First-principles data

- HfO$_{2}$ (Pbca): DFT-HSE06 strongest Raman line above 50 cm⁻¹ in HSE06 515 cm⁻¹, scattering efficiency of the strongest Raman line above 50 cm⁻¹ in HSE06 51.7 10⁻⁹ per cm and steradian, scattering efficiency of all the Raman lines above 50 cm⁻¹, longitudinal ones aside, in HSE06 351.6 10⁻⁹ per cm and steradian, share of the strongest Raman line in the spectrum's area, in HSE06 15 %